Computed values

1. LuScSi2 [Amm2]: HSE06 density of states within about 0.2 eV of the Fermi level 0.397 states/eV per atom, mean Fermi velocity 5.823 10⁵ m/s, shear modulus (Hill average) 75.58 GPa, Young's modulus (Hill average) 182.6 GPa, Poisson's ratio (Hill average) 0.208, longitudinal speed of sound in a polycrystal 5.838 km/s